1. interface of AlAs$_{0.25}$Sb$_{0.75}$ with GaAs$_{0.0625}$Sb$_{0.9375}$ on a (110) InAs substrate: HSE06 + SOC conduction band lineup (GaAs$_{0.0625}$Sb$_{0.9375}$ measured from AlAs$_{0.25}$Sb$_{0.75}$) -0.390 eV, valence band lineup (AlAs$_{0.25}$Sb$_{0.75}$ measured from GaAs$_{0.0625}$Sb$_{0.9375}$) -0.540 eV, calculated energy gap of AlAs$_{0.25}$Sb$_{0.75}$ 1.47 eV, calculated energy gap of GaAs$_{0.0625}$Sb$_{0.9375}$ 0.544 eV
2. tetragonal copper indium diselenide (110) with a monoclinic HgCdO$_2$(11$\bar{1}$) overlayer: r²SCAN+rVV10 work per unit area to separate the interface into two free surfaces 0.688 J/m2, minimum interfacial distance 2.17 Å, interface dipole barrier -0.701 eV